First-principles data

According to DFT-HSE06, ordered In0.2Ga0.8P0.8Sb0.2 (space group R3m) has a theoretical smallest valence-to-conduction band gap at the same k-point of 0.603 eV and a mh* (harmonic average over directions) of 0.201 m0.
At the MS-B86bl level, TaRu5 (space group Cmmm) shows a density of states within about 0.2 eV of the Fermi energy of 0.958 states/eV per atom.
According to DFT-PBEsol, K2Li2SnTe4 (space group Fmm2) (+1.2% biaxial strain in the (001) plane) has a lowest zone-center optical phonon frequency (negative if imaginary) of 42.04 cm-1.
At the DD-RSH-CAM level, Na2CdZn3AlGaS8 (space group P1) (on the lattice of Ag2CdZn3AlGaS8) shows a theoretical bandgap energy of 4.57 eV.